Computed values

Compound; Symmetry; System; Theory; Result
4Ha-niobium diselenide; -; 2D slab, N = 5 layers; PBE+D3(BJ); "average nearest-neighbor distance 2.594 angstrom; thickness excluding van der Waals radii 28.07 angstrom; mean interlayer spacing ⟨d⟩ 6.171 angstrom"
ordered Hf0.5Zr0.5O2; Pmmn, orthorhombic; (010) surface, 7.2 Å thick layer; DFT-PBE; "average nearest-neighbor distance 2.020 angstrom; slab thickness between the outermost nuclei 5.702 angstrom; minimum atomic pair distance r_min 1.993 angstrom"
Ag2Sr; -; (110)-oriented slab, approximately 8 Å thick, with Al on the outermost Ag sites; DFT-PBE; "average nearest-neighbor distance 2.851 angstrom; thickness excluding van der Waals radii 7.044 angstrom; nearest-neighbour distance from a substitution site to the rest of the slab 2.576 angstrom"
vacancy-ordered double perovskite rubidium hexabromostannate; Fm-3m, cubic; (111) surface, 18.4 Å thick layer; DFT (r2SCAN); "average nearest-neighbor distance 2.865 angstrom; slab thickness between the outermost nuclei 15.46 angstrom; minimum atomic pair distance r_min 2.611 angstrom"
AlAs5Ga2In2; R3m, rhombohedral; (11-20) surface, 6.2 Å thick layer; DFT-PBEsol; "average nearest-neighbor distance 2.480 angstrom; slab thickness between the outermost nuclei 4.845 angstrom; minimum atomic pair distance r_min 2.424 angstrom"
Bi2Te3 (bismuth telluride); R-3m, rhombohedral; 2D slab, 1-layer-thick film; PBE+D3(BJ); "average nearest-neighbor distance 3.094 angstrom; thickness excluding van der Waals radii 7.575 angstrom; lattice constant a 4.351 angstrom"
AlInO3; P6_3/mmc, hexagonal; (10-10) surface, 8.5 Å thick layer; DFT-PBEsol; "average nearest-neighbor distance 1.905 angstrom; slab thickness between the outermost nuclei 7.662 angstrom; minimum atomic pair distance r_min 1.749 angstrom"
wurtzite AlN; P63mc; (11-20) surface, 4.7 Å film; DFT-PBE; "average nearest-neighbor distance 1.834 angstrom; slab thickness between the outermost nuclei 3.127 angstrom; minimum atomic pair distance r_min 1.804 angstrom"
NbWB2; Amm2; (010) surface, 6.4 Å film; DFT (LDA); "average nearest-neighbor distance 2.030 angstrom; slab thickness between the outermost nuclei 4.830 angstrom; minimum atomic pair distance r_min 1.743 angstrom"
BaMg2P2; P-3m1; (11-20) surface, 8.8 Å film; DFT-PBE; "average nearest-neighbor distance 2.681 angstrom; slab thickness between the outermost nuclei 6.634 angstrom; minimum atomic pair distance r_min 2.524 angstrom"
TiSi; -; (010) film, about 7 Å thick, with C for the outermost Si; DFT-PBE; "average nearest-neighbor distance 2.023 angstrom; thickness excluding van der Waals radii 4.964 angstrom; nearest-neighbour distance from a substitution site to the rest of the slab 1.918 angstrom"
tolbachite (copper(II) chloride); C2/m, monoclinic; 2D slab, 1-layer-thick film; r2SCAN+D3(BJ); "average nearest-neighbor distance 2.278 angstrom; thickness excluding van der Waals radii 2.735 angstrom; lattice constant a 3.297 angstrom; b lattice parameter 6.752 angstrom"
Bi2SnZn; R3m, rhombohedral; (11-20) surface, 9.4 Å thick layer; DFT-PBE; "average nearest-neighbor distance 2.817 angstrom; slab thickness between the outermost nuclei 7.801 angstrom; minimum atomic pair distance r_min 2.733 angstrom"
Fe4Ni; C2/m, monoclinic; (100) surface, 17.2 Å thick layer; DFT-PBEsol; "average nearest-neighbor distance 2.390 angstrom; slab thickness between the outermost nuclei 15.96 angstrom; minimum atomic pair distance r_min 2.336 angstrom"
Cu2Ni; I4/mmm, tetragonal; (001) surface, 10.6 Å thick layer; DFT-PBEsol; "average nearest-neighbor distance 2.463 angstrom; slab thickness between the outermost nuclei 8.716 angstrom; minimum atomic pair distance r_min 2.451 angstrom"
CdPbSeTe; R3m, rhombohedral; (11-20) surface, 8.5 Å thick layer; DFT (r2SCAN); "average nearest-neighbor distance 2.735 angstrom; slab thickness between the outermost nuclei 7.675 angstrom; minimum atomic pair distance r_min 2.637 angstrom"
rock salt zirconium nitride; -; (001) surface, 6.9 Å thick layer; DFT-PBE; "average nearest-neighbor distance 2.234 angstrom; slab thickness between the outermost nuclei 4.761 angstrom; minimum atomic pair distance r_min 2.163 angstrom"
Zr3Te2S; R32; (10-10) surface, 3.7 Å film; DFT-PBE; "average nearest-neighbor distance 2.708 angstrom; slab thickness between the outermost nuclei 3.573 angstrom; minimum atomic pair distance r_min 2.562 angstrom"
ordered Sn0.5Si0.5O2; C222_1, orthorhombic; (110) surface, 15.4 Å thick layer; DFT (r2SCAN); "average nearest-neighbor distance 1.681 angstrom; slab thickness between the outermost nuclei 13.21 angstrom; minimum atomic pair distance r_min 1.592 angstrom"
Cs2CuNbSe4; Fddd; (100) surface, 7.2 Å film; DFT-PBEsol; "average nearest-neighbor distance 2.650 angstrom; slab thickness between the outermost nuclei 6.128 angstrom; minimum atomic pair distance r_min 2.276 angstrom"
Al3As4Ga2Sb; R3m, rhombohedral; (11-20) surface, 6.1 Å thick layer; DFT-PBEsol; "average nearest-neighbor distance 2.467 angstrom; slab thickness between the outermost nuclei 4.938 angstrom; minimum atomic pair distance r_min 2.429 angstrom"
Ni3Ta; Pmmn, orthorhombic; (100) surface, 6.4 Å thick layer; DFT-PBE; "average nearest-neighbor distance 2.508 angstrom; slab thickness between the outermost nuclei 4.246 angstrom; minimum atomic pair distance r_min 2.453 angstrom"
half-Heusler MnNiSb; F-43m, cubic; (110) surface, 8.2 Å thick layer; DFT-PBEsol; "average nearest-neighbor distance 2.460 angstrom; slab thickness between the outermost nuclei 6.388 angstrom; minimum atomic pair distance r_min 2.367 angstrom"
C2TaV; R-3m, rhombohedral; (11-20) surface, 7.7 Å thick layer; DFT-PBE; "average nearest-neighbor distance 2.060 angstrom; slab thickness between the outermost nuclei 6.200 angstrom; minimum atomic pair distance r_min 1.944 angstrom"